Simulation summary

Ge incorporated on the Al sublattice (next to 6 Ni and 2 Ru) in RuNi$_2$Al$_3$ (P$\bar{3}$m1, No. 164) (1 in 18) was studied in HSE, where its D(E) averaged from about 0.4 eV below to about 0.4 eV above E$_F$ equals 0.373 states/eV per atom.

Within HSE12, a neutral In-on-La antisite defect in La$_3$Rh$_2$CuIn$_3$ (P31m, No. 157) (27-atom cell) is found to have a D(E) averaged from about 0.4 eV below to about 0.4 eV above E$_F$ of 0.447 states/eV per atom.

Rh3CoNi3Al7 (P1) was studied in AM05, where its D(E) averaged from about 0.4 eV below to about 0.4 eV above E$_F$ equals 0.508 states/eV per atom.

Within TASK, Hf3WAl8 (R3m) is found to have a D(E) averaged from about 0.4 eV below to about 0.4 eV above E$_F$ of 0.418 states/eV per atom.

Within r2SCAN+rVV10, Ni$_3$Fe (Cm, No. 8) is found to have a D(E) averaged from about 0.4 eV below to about 0.4 eV above E$_F$ of 0.861 states/eV per atom, a spin polarisation near the Fermi level of -66.96 % and a maximum local spin moment of 3.052 μ_B. As measured, Ni3Fe (phase not stated) has an ordered moment of 2.97 μB (for Fe, ordered alloy, order about 0.9 assumed, neutron diffraction).

Within HSE03, neutral interstitial Cu in La$_3$CuAl$_3$Si$_2$ (P31m, No. 157) (27-atom cell) is found to have a D(E) averaged from about 0.4 eV below to about 0.4 eV above E$_F$ of 0.331 states/eV per atom.

Ca2HfBiO6 (C2/m, #12) was studied in optPBE-vdW (remark: doubtful: the average over energy may be far from the value at the Fermi level itself, and can even change the other way), where its D(E) averaged from about 0.4 eV below to about 0.4 eV above E$_F$ equals 0.216 states/eV per atom.

Ba$_2$Zn$_4$AlSn$_3$ (P$\bar{4}$m2, No. 115) was studied in r2SCAN+SOC (remark: doubtful), where its D(E) averaged from about 0.4 eV below to about 0.4 eV above E$_F$ equals 0.250 states/eV per atom.

Within HSE, Ti substituting for Sc (next to 10 Al and 3 Cu) in Sc2PdCuAl4 (Amm2) (1 in 8) is found to have a D(E) averaged from about 0.4 eV below to about 0.4 eV above E$_F$ of 0.274 states/eV per atom.

Within HSE, O substituting for C in HfZrC (P3m1) (1 in 9) is found to have a D(E) averaged from about 0.4 eV below to about 0.4 eV above E$_F$ of 0.557 states/eV per atom.

A neutral Al vacancy (site 1 of 2) in In$_2$Al$_2$N$_3$P (P3m1, No. 156) (32-atom cell) was studied in r2SCAN+SOC, where its D(E) averaged from about 0.4 eV below to about 0.4 eV above E$_F$ equals 0.194 states/eV per atom.

Within HSE, a neutral Rh-on-Ru antisite defect in Zr$_3$RuRh$_2$ (P4/mmm, No. 123) (24-atom cell) is found to have a D(E) averaged from about 0.4 eV below to about 0.4 eV above E$_F$ of 0.664 states/eV per atom.

A neutral Mg vacancy (6-fold site) in Ba$_6$Mg$_7$ (R$\bar{3}$m, No. 166) (26-atom cell) was studied in r²SCAN, where its D(E) averaged from about 0.4 eV below to about 0.4 eV above E$_F$ equals 1.052 states/eV per atom.

Within HISS, Fe substituting for Ga in Hf4AuGaN2 (P-6m2) (1 in 4) is found to have a D(E) averaged from about 0.4 eV below to about 0.4 eV above E$_F$ of 0.263 states/eV per atom, a spin polarisation near the Fermi level of 3.17 %, a M$_{tot}$ per cell of 2.773 μ_B and a maximum local spin moment of 3.143 μ_B.

Within r²SCAN, Ni incorporated on the Pd sublattice in RhPdAgIn (F$\bar{4}$3m, No. 216) (1 in 8) is found to have a D(E) averaged from about 0.4 eV below to about 0.4 eV above E$_F$ of 0.341 states/eV per atom.

Pb incorporated on the Ge sublattice in CoAlGe (P4/nmm, No. 129) (1 in 8) was studied in GGA-PBEsol, where its D(E) averaged from about 0.4 eV below to about 0.4 eV above E$_F$ equals 0.477 states/eV per atom, its spin polarisation near the Fermi level equals 11.96 %, its M$_{tot}$ per cell equals 3.432 μ_B and its maximum local spin moment equals 0.470 μ_B.

Within LDA, a neutral Pd-on-Bi antisite defect in TaPd$_6$Bi (P4/mmm, No. 123) (32-atom cell) is found to have a D(E) averaged from about 0.4 eV below to about 0.4 eV above E$_F$ of 0.482 states/eV per atom.

Within HSE, Se incorporated on the Br sublattice in WOBr$_2$I$_2$ (C2/m, No. 12) (1 in 10) is found to have a D(E) averaged from about 0.4 eV below to about 0.4 eV above E$_F$ of 0.178 states/eV per atom.

Within OFR2, a neutral Rh vacancy in La2Rh3Au (R-3m) (24-atom cell) is found to have a D(E) averaged from about 0.4 eV below to about 0.4 eV above E$_F$ of 0.680 states/eV per atom.

Within GGA-PBEsol, a neutral O vacancy (site 1 of 5) in Ca$_2$CrPO$_7$ (Cm, No. 8) (33-atom cell) is found to have a D(E) averaged from about 0.4 eV below to about 0.4 eV above E$_F$ of 0.209 states/eV per atom, a spin polarisation near the Fermi level of 98.03 %, a M$_{tot}$ per cell of 5 μ_B and a maximum local spin moment of 1.742 μ_B.

A neutral Zn vacancy in La$_5$ZnPb$_3$ (P6$_3$/mcm, No. 193) (36-atom cell) was studied in GGA-PBEsol, where its D(E) averaged from about 0.4 eV below to about 0.4 eV above E$_F$ equals 1.137 states/eV per atom.

Within HISS, Si incorporated on the N sublattice in In$_5$N$_2$As$_3$ (Cm, No. 8) (1 in 6) is found to have a D(E) averaged from about 0.4 eV below to about 0.4 eV above E$_F$ of 0.157 states/eV per atom.

A neutral Si-on-As antisite in MgRh6SiAs3 (P-6m2) (33-atom cell) was studied in SG4, where its D(E) averaged from about 0.4 eV below to about 0.4 eV above E$_F$ equals 0.454 states/eV per atom.

O incorporated on the N sublattice in LaPdGeN (P4/nmm, No. 129) (1 in 8) was studied in HSE, where its D(E) averaged from about 0.4 eV below to about 0.4 eV above E$_F$ equals 0.307 states/eV per atom.

Within GGA-PBEsol, LaCu$_2$GaSn (P4/nmm, No. 129) is found to have a D(E) averaged from about 0.4 eV below to about 0.4 eV above E$_F$ of 0.446 states/eV per atom.

Within GGA-PBEsol, La$_2$Ir$_3$AgGa$_4$ (P$\bar{4}$m2, No. 115) is found to have a D(E) averaged from about 0.4 eV below to about 0.4 eV above E$_F$ of 0.692 states/eV per atom.

Within HSE03, Zr$_2$TiAl$_3$ (P6$_3$/mmc, No. 194) is found to have a D(E) averaged from about 0.4 eV below to about 0.4 eV above E$_F$ of 0.727 states/eV per atom.

Within HSEsol, B incorporated on the Si sublattice (site 3 of 5) in Ta$_3$Si$_5$C$_8$ (Pm, No. 6) (1 in 10) (remark: doubtful: the cell isn't fully relaxed) is found to have a D(E) averaged from about 0.4 eV below to about 0.4 eV above E$_F$ of 0.246 states/eV per atom.

Within GGA-PBEsol, MgYRh$_2$Sn$_2$ (C2/m, No. 12) is found to have a D(E) averaged from about 0.4 eV below to about 0.4 eV above E$_F$ of 0.496 states/eV per atom.

Hf2ZrSn2Se10 (P-1) was studied in OFR2, where its D(E) averaged from about 0.4 eV below to about 0.4 eV above E$_F$ equals 0.260 states/eV per atom.

Within vdW-DF-cx, a neutral Se monovacancy (next to 1 Mo and 2 Re) in Mo3ReS4Se4 (Pmm2, No. 25) (24 atoms per supercell) is found to have a D(E) averaged from about 0.4 eV below to about 0.4 eV above E$_F$ of 0.180 states/eV per atom.

NbTe$_5$ (Cmcm, No. 63) was studied in r2SCAN+D3(BJ), where its D(E) averaged from about 0.4 eV below to about 0.4 eV above E$_F$ equals 0.433 states/eV per atom.